Calculated properties

Crystal & System & Method & Remark & Result \\
\hline
bare w-ZnO(101̄0) & surface Zn atom (bonded to 3 O, and to I of the adsorbate; level with the adsorbate-free surface's top heavy atom) beside reacted SiH2I2 (split into H2ISi (on O and Zn) and I (on Zn)), adsorption density 0.75 nm⁻² & HSE06 ΔSCF on r2SCAN+rVV10 geometries & its lab check passed, but had no case like this; its calibration, in a metal, may not carry over; other products may be lower & E_B(Zn 2p3/2) (adsorbate-free surface E_vac = 0, calibrated to one experimental line) 1026.49 eV \\
interstitial O at the coincidence interface of tetragonal MoSi2(110) with O-terminated α-quartz SiO2(0001) & solute coverage 1 atom per 1.59 nm², 9:7 coincidence cell, 19° rotation, SiO₂ strained 4.4% and 4% & RPBE & the same calculation in r2SCAN missed its lab check; an idealized interface, with no sites tried inside the SiO2; the partner has distorted; the fracture surfaces are metastable; the conductor would break within itself first; the bare oxygen-rich face may have a lower form & Rice-Wang embrittlement energy per solute atom, signed negative for embrittlers and positive for cohesion enhancers, solute ending up on the MoSi₂ fracture surface 0.10 eV \\
water attack on the Si-O bond of SiF₃-OH, assisted by H₃PO₄, in aqueous solution & associative pathway, 3 additional explicit waters, etchant concentration 1 mol/L & ωB97M-V/SMD//B3LYP-D4 & this method missed its lab check & maximum Gibbs energy rise from the reactants or any minimum to a later transition state at 25 °C 40.9 kJ mol⁻¹; lg(k/s⁻¹) per bond from Eyring theory at 25 °C and c(etchant) = 1 mol/L 5.6; log_10 of the per-bond second-order Eyring rate constant (M⁻¹ s⁻¹) at 25 °C in the dilute limit 5.6 \\
cubic BAs & C in an interstitial position (Cᵢ), in the most stable geometry along its diffusion pathway & r2SCAN & not checked against measurements & lowest principal elastic dipole moment at charge -2 and E_F = E_v (positive sign: defect expands the lattice) -2.6 eV; median eigenvalue of P_ij for q = -2 and E_F = E_v (positive = lattice expansion) 4.9 eV; P_1 in the -2 charge state for E_F = E_v (elastic dipole principal values ordered P_1 ≥ P_2 ≥ P_3, positive for dilatation of the crystal) 28.4 eV \\
amorphous InGaZnO₄ with 6.9 OH/nm² & band of the bend of OH bonded to Ga and In (the highest in wavenumber of 4 such; one mode per cell) at the reacting site before the step O-SiH2(NEt2)* + H2O → O-SiH2(OH)* + HNEt2 (earlier: SiH2(NEt2)2 binds at O-H and loses NEt2 as HNEt2), A_cell = 1.2 nm² & rev-vdW-DF2 & not checked against measurements; one small patch, and a learned potential made the glass & I_IR per cell (E ⊥ surface) 11 km/mol \\
reaction Rh(CH2CHCHCH2)(Cp)* → Rh(Cp)* + CH2CHCHCH2* on Rh(100) & - & optB88-vdW//rev-vdW-DF2 & the same calculation in rev-vdW-DF2 missed its lab check; it probably has a faster way to split & saddle-point energy with respect to the gaseous reactant -3.17 eV \\
protonolysis reaction TiBr₃I(g) + HI(g) → TiBr₂I₂(g) + HBr(g) & - & transition-state theory with Eckart tunneling on r2SCAN-D4//ωB97X-D3(BJ) & the same calculation in ωB97M-V missed its lab check on rates & log10 rate constant (cm3 molecule-1 s-1, 100 °C, high-P limit) -20.5; log10 rate constant (cm3 molecule-1 s-1, 200 °C, high-P limit) -18.9; log10 rate constant (cm3 molecule-1 s-1, 300 °C, high-P limit) -17.8; log10 rate constant (cm3 molecule-1 s-1, 400 °C, high-P limit) -17.0 \\
amorphous In-Ga-Zn oxide (In:Ga:Zn = 1:3:6) & Zn atom (with a share of the trapped electrons; neighbours O at 1.95, 2.01 and 2.04 Å; nearest metal In at 2.60 Å; 4.8 Å from the defect) at interstitial H (charge -1; as a hydroxyl; nearest metals Ga at 2.5 Å, Zn at 2.7 Å, Ga at 2.8 Å, Zn at 2.9 Å and In at 2.9 Å) & r2SCAN ΔSCF & not checked against measurements; a learned potential made the glass; metals trap two of the electrons, and in HSE06 such forms are almost never as stable as charge +1; includes a lasting rearrangement of the glass; without the cell's charged background, about 0.2 eV higher per unit of positive charge & ΔBE(Zn 2p) relative to the Zn mean in the defect-free film 0.03 eV \\